Computed values

Q: What does rev-vdW-DF2 give for NH2 on NiAl(110) with mixed Al/Ni termination (supercell area of 0.94 nm²) (remark: not checked against measurements; the surface itself rearranges; at best metastable in rev-vdW-DF2; may be far too high, as forms that rebuild the surface were set aside)?
A: The mean formation energy per adsorbate (13.8 per nm², against NH3(g) and H2(g)) is 0.07 eV.

Task: estimate the r2SCAN+rVV10 result for the reaction SiMe2(nOct)(NMe2) → SiMe2(nOct)* + NMe2* (SiMe2(nOct)(NMe2) = (dimethylamino)dimethyl(octyl)silane) on a-Al2O3 (7.2 OH/nm²) (surface cell area 2.22 nm²) (remark: not checked against measurements; one patch of a glass that a learned potential made; other bonds change too; the slab has a lower form).
Answer: reaction energy (from the separated reactants to the adsorbed products) -0.72 eV

Task: estimate the LDA result for Zn-Si co-doped h-BN-like GaN (4.17% Zn, 4.17% Si of cation sites), constrained to be planar (zero pressure, one Ga44Zn2Si2N48 SQS) (remark: the same calculation in HSE06 missed its lab check).
Answer: calculated band gap (counting any defect levels) 1.7 eV

Task: estimate the HSE06 (partly with r2SCAN force constants) + T-matrix and Boltzmann transport result for a H(N) center in beta-Si3N4 (threefold-axis N site (2c), charge state 0, off-site H configuration, defect density 1 × 10^20 cm^-3, isotropic average) (remark: the same calculation in r2SCAN missed its lab check; this method makes the pure crystal's conductivity far too high; rough, as an atom is too loosely held to be harmonic).
Answer: lattice thermal conductivity at 200 K 105 W/(m K), lattice thermal conductivity at 400 K 64.5 W/(m K) and lattice thermal conductivity at 600 K 47.6 W/(m K)

Q: What does r2SCAN on r2SCAN+rVV10 geometries give for reacted EtSH (split into C2H5S (on Si) and H (on Si)) on bare Pnma-NiSi(010) (shortest cell edge along b) (θ = 0.89 nm⁻²) (remark: the thin slab distorts; the surface is metastable, as it has a lower form; other products may be lower)?
A: The work function with the adsorbate is 4.19 eV.

Task: estimate the HSE06 (partly with r2SCAN force constants) + T-matrix and Boltzmann transport result for Pb on Si's site in 3C-SiC (F-43m) (neutral, 1e20 defects/cm³) (remark: the same calculation in r2SCAN missed its lab check; from a small supercell, whose images affect the defect strongly).
Answer: mean phonon-defect scattering rate from the force-constant change alone (2 THz) 0.023 ns⁻¹, mean phonon-defect scattering rate from the force-constant change alone (3 THz) 0.15 ns⁻¹, mean phonon-defect scattering rate from the force-constant change alone (4 THz) 0.76 ns⁻¹, mean phonon-defect scattering rate from the force-constant change alone (6 THz) 11 ns⁻¹, mean phonon-defect scattering rate from the force-constant change alone (8 THz) 84 ns⁻¹ and mean phonon-defect scattering rate from the force-constant change alone (12 THz) 31 ns⁻¹

Task: estimate the r2SCAN ΔSCF on r2SCAN+rVV10 geometries result for an O atom (bonded to Mo, and to Zn of the surface) of intact adsorbed MoO2Cl2 on hydroxylated wurtzite ZnO(0001) (5.6 bridging OH/nm²) (θ = 0.92 nm⁻²) (remark: its lab check passed, but had no case like this; the slab has an unscreened polarization field; partly dissociated, with a bond stretched by over 18%; the slab's own field lowers the top's lines by roughly 0.2 eV against the substrate's; a bond of the surface opens).
Answer: core-level O 1s binding energy (from the vacuum level of the adsorbate-free surface, calibrated to one measured line) 533.91 eV, core-level O 1s binding-energy shift (relative to the substrate's own line) 0.63 eV and initial-state part of the O 1s shift (relative to the substrate's own line) 0.69 eV

Task: estimate the BEEF-vdW on rev-vdW-DF2 geometries result for an ordered monolayer of the carboxylic acid C11H5F17O2 (R-COOH → RCOO* + ½ H2, R = 1H,1H,2H,2H-perfluorodecyl) on (100) face of bare copper (packing density 3.16 molecules/nm², 1 per supercell) (remark: not checked against measurements).
Answer: reaction energy per molecule (from the uncoated surface and the gas, negative if favourable) -1.30 eV and work function of the uncoated surface 4.73 eV